Computed values

an interstitial N2 molecule in amorphous In-Zn oxide (In:Zn = 1:5), at a site beside a void where it rests at charge 0 as an N2 molecule, with N bonded to Zn at 2.48 Å, and N bonded to no metal, Fermi level at the conduction band minimum, against N2 gas; HSE06 (relaxed in HSE06) (remark: a learned potential made the glass; not checked against measurements; without dispersion; one site in one model); formation energy (charge 0): 2.28 eV
CH3C(O)CHCHC(CC)CC/Ru(10-11); rev-vdW-DF2 (remark: this method missed its lab check); formation energy (against CH4(g), H2O(g) and H2(g)): 8.80 eV